CrPd12Au3 (space group P4/mmm) by DFT (r2SCAN) => formation energy per atom -0.08 eV per atom